Calculations on WReS3Se (P3m1) with DFT (r2SCAN) yield a net spin moment of 0.14 μ_B/atom. Calculations on CaMgAsBr (Pmm2) with PET-OMAD-S (machine-learned potential) yield an average volume per atom of 31.7 Å^3/atom. With DFT-LDA, we obtain for In2Al4NSb5 (P3m1) (at p = 4.5 GPa) an average volume per atom of 25.2 Å^3/atom. Calculations on RbLaZnO3 (Imm2) (at 2 GPa) with DFT (PBEsol) yield an average volume per atom of 15.4 Å^3/atom. Calculations on Cs2TiCl3Br3 (R3m) (at 3 GPa) with PET-OMAD-S (machine-learned potential) yield an average volume per atom of 27.0 Å^3/atom. Calculations on NbSiC2 (P63mc) (at 4 GPa) with rVV10 yield a density of states at the Fermi energy of 0.462 states/eV per atom. With SCAN, we obtain for ordered Al0.5In0.5N (R-3m) (+2.25% axial strain along [0001] at fixed cross-section) a calculated bandgap of 2.09 eV. As measured, Al0.5In0.5N (alloy, wurtzite, P63mc) has an optical gap of 2.56 eV (film, sputtered on sapphire, degenerate n-type 10^20-10^21 cm-3, Burstein-Moss shifted). Calculations on K2O6BrCl (R3m) (+1.2% uniaxial strain along [1-100]) with DFT (PBEsol) yield a hole effective mass m_h* harmonically averaged over directions of 2.095 m_e, an E_strain of 0.243 meV per atom and a σ (uniaxial, tension positive) of 0.359 GPa. With PBEsol+D3(BJ), we obtain for InGaAl2Se6 (P-3m1) a density of states N(E) averaged over approximately E_F ± 0.2 eV of 0.349 states/eV per atom. With PET-OMat-S (machine-learned potential), we obtain for WMo2N3 (P-6m2) an average volume per atom of 10.1 Å^3/atom. Calculations on Cs2BaV4O12 (P4/mmm) with DFT (r2SCAN) (remark: doubtful) yield a CBM effective mass of 2.46 m_e. With r2SCAN+D3(BJ), we obtain for Sn2S2SeTe (P3m1) a calculated bandgap of 0.00 eV. With DFT-LDA, we obtain for cinnabar-type HgSe (ε_biax = +3% in the (10-10) plane) a calculated minimum direct band gap of 0.615 eV. When unstrained HgSe (F-43m) is measured, the band gap is 0.0 eV (zero-gap material). Calculations on LiTlF4 (R-3m) with DFT-LDA yield a hole effective mass m_h* harmonically averaged over directions of 4.270 m_e. Calculations on MnFeCo (I4mm) with DFT (r2SCAN) (remark: doubtful: it includes the strain energy of another functional's geometry) yield a formation energy per atom of 0.21 eV atom⁻¹. Calculations on ordered Sn0.5Si0.5O2 (F-43m) with PET-MAD-S 1.6 (machine-learned potential) yield an average volume per atom of 22.2 Å^3/atom.